Calculated properties

With rev-vdW-DF2, we obtain for Magnéli phase Ti6O11 (No. 2) (remark: not checked against measurements; has imaginary modes; its phonons are doubtful; open d shells are described poorly without a U) a heat of formation at 298 K from solid titanium and O2 gas at 1 bar, with harmonic phonons of -3.172 eV/atom.
Calculations on TaRhSi (No. 62) (r2SCAN structure, axes b < a < c) with r2SCAN yield a Sharvin conductance per unit area through the (111) plane of 0.151 ×10¹⁵ S/m².
With LDA, we obtain for wurtzite-type GaN with yttrium substituted on 33.3% of the cation sites ((0001) film at +2% biaxial strain, one quasi-random Ga32Y16N48 cell) (remark: the same calculation in r2SCAN+rVV10 missed its lab check) an optical dielectric constant normal to the c-axis of 6.58 and an optical dielectric constant along the c-axis of 6.58.
Calculations on a surface Al atom (bonded to 6 Ni and 4 Al, and to C of the adsorbate; level with the adsorbate-free surface's top heavy atom) beside intact adsorbed CH2 on clean NiAl(110) (coverage 1.08 per nm²) with RPBE ΔSCF on r2SCAN+rVV10 geometries (remark: its lab check passed, but had no case like this; its calibration, in a metal, may not carry over) yield an Al 2p3/2 core-level binding energy relative to EF (calibrated against one experimental peak) of 72.79 eV.
With PBEsol, we obtain for 2-atom Cu cluster on the Rh(111) surface (lowest flat-lying form) a shortest Cu-Cu bond length in the cluster of 2.48 Å, a shortest distance to a surface Rh atom of 2.45 Å, a cluster charge by Bader (QTAIM) partitioning of 0.27 e, a net Hirshfeld spin moment of the cluster of 0.0 μ_B and an E_adh (vs. isolated cluster at its as-adsorbed geometry, positive if bound) of 4.94 eV.
With r2SCAN+rVV10, we obtain for the reaction Ti(NMe2)4 → Ti(NMe2)3* + NMe2* (Ti(NMe2)4 = tetrakis(dimethylamido)titanium) on bare W(110) (1.13 nm² cell) a qB(reacting Ti, TS) from Bader charge analysis of 1.77 e and a qB(reacting N, TS) from Bader charge analysis of -1.22 e.
With r2SCAN ΔSCF, we obtain for an In atom (neighbours O at 2.11, 2.13, 2.15, 2.22 and 2.27 Å; H at 1.82 Å; nearest metal Zn at 3.17 Å; 1.82 Å from the defect) at interstitial H (charge -1; as H on metal; nearest metals In at 1.8 Å, In at 2.1 Å, Zn at 2.2 Å, Zn at 2.8 Å and Ga at 3.0 Å) in non-crystalline In–Ga–Zn oxide with [In]:[Ga]:[Zn] = 4:1:1 (remark: not checked against measurements; a learned potential made the glass; the structure isn't a minimum in HSE06; usually not the lowest form at this charge; without the cell's charged background, about 0.2 eV higher per unit of positive charge) an In 3d core-level binding energy shift relative to the In average in the defect-free film of -0.42 eV.
Calculations on an isolated pair of neutral Nb and Os atoms (lowest electronic state found, positive if the Os end is positive) with scalar-relativistic r2SCAN yield an electric dipole moment at an internuclear distance of 1.4 Å of -1.14 D, an electric dipole moment at an internuclear distance of 1.5 Å of -1.05 D, an electric dipole moment at an internuclear distance of 1.6 Å of -0.97 D, an electric dipole moment at an internuclear distance of 1.8 Å of -1.59 D and an electric dipole moment at an internuclear distance of 2 Å of -2.05 D.
With r2SCAN (VASP), we obtain for antimony replacing gallium at the intrinsic stacking fault on the (111) plane in GaP (No. 216) (charge 0) (remark: not checked against measurements) a ΔE_seg (site adjacent to the fault plane, nearest position, negative = segregation favored) of -0.281 eV and a change in the fault energy per 1% of sites (of the Ga sites, estimated for a dilute random solution) of -5.0 mJ/m².
Calculations on gaseous TaHF4 (name: tetrafluorohydridotantalum) with ωB97M-V//ωB97X-D3(BJ) (remark: not checked against measurements) yield a vertical ionization potential of 12.94 eV, an ionization energy (adiabatic, cation rearranged) of 10.12 eV, a vertical first electron affinity of 0.47 eV, an AEA of 1.21 eV and an E(neutral) − E(anion) at the anion's equilibrium geometry of 2.23 eV.
With PBEsol on r2SCAN geometries, we obtain for an extra Al atom in hydrogenated amorphous silicon carbide (SiC:H) with 42% H (mean over cells' lowest sites) (remark: not checked against measurements; the glass is a bond-switching model) a (0/+1) thermodynamic transition level above the valence band edge of 1.32 eV.
Calculations on the gas-phase reaction Rh(iPr-amd)(CO)2 → Rh(CO)2 + iPr-amd (iPr-amd: N,N'-diisopropylacetamidinato) with ωB97M-V//PBE0-D3(BJ) (remark: not checked against measurements; unsure, as CCSD(T) disagrees) yield a bond dissociation enthalpy (BDE) at 298 K of 384.4 kJ/mol, a Gibbs free energy of reaction at 298 K and 1 bar of 321 kJ/mol, a Gibbs free energy of reaction at 500 K and 1 bar of 275 kJ/mol and a Gibbs free energy of reaction at 700 K and 1 bar of 229 kJ/mol.
Calculations on BaAl2Si2 (I4/mmm) (r2SCAN structure) with HSE06 + Boltzmann transport with a constant mean free path (remark: not checked against measurements) yield a transverse ordinary magnetoresistance Δρ/ρ0 (three-axis mean, B × mean free path = 100 T·nm) of 1.5 %, a transverse ordinary magnetoresistance Δρ/ρ0 (three-axis mean, B × mean free path = 1000 T·nm) of 59 %, an orbital contribution to the longitudinal magnetoresistance at Bλ = 100 T nm, averaged over x, y and z of 0.19 % and an orbital contribution to the longitudinal magnetoresistance at Bλ = 1000 T nm, averaged over x, y and z of 4.3 %.
Calculations on Ag_La in A-type La2O3 (with the pure elements as reservoirs) with HSE06 (remark: a hybrid suits this metal reservoir poorly; not checked against measurements) yield a defect formation energy E^f for a mid-gap Fermi level of 7.84 eV, a most stable charge state with the Fermi level at midgap of -2 e, a defect formation energy of the +2 charge state for EF at the valence band edge of 7.31 eV, a defect formation energy of the 0 charge state for EF at the valence band edge of 9.91 eV, a defect formation energy of the -2 charge state for EF at the valence band edge of 13.12 eV and a defect formation energy of the -4 charge state for EF at the valence band edge of 23.03 eV.
With r2SCAN+rVV10, we obtain for the reaction N-H* + AlMe2(OiPr) → N-AlMe(OiPr)* + CH4 (first ligand exchange) on β-Si3N4(0001) substrate with reactive-site densities of 6.0 NH2/nm² and 6.0 NH/nm² (1.50 nm² cell) a net charge of the reacting N atom from Bader analysis of the transition state of -1.86 e, a net charge of the reacting H atom from Bader analysis of the transition state of 0.34 e, a net charge of the reacting Al atom from Bader analysis of the transition state of 2.48 e and a net charge of the reacting C atom from Bader analysis of the transition state of -0.59 e.
With r2SCAN+rVV10//rev-vdW-DF2, we obtain for HI(ads) on NbSi2(10-12) with Si termination (remark: the same calculation in rev-vdW-DF2 missed its lab check on binding energies) a harmonic-oscillator adsorption free energy at 10 Pa, 200 °C of 0.69 eV, a harmonic-oscillator adsorption free energy at 10 Pa, 300 °C of 0.90 eV and a harmonic-oscillator adsorption free energy at 10 Pa, 400 °C of 1.12 eV.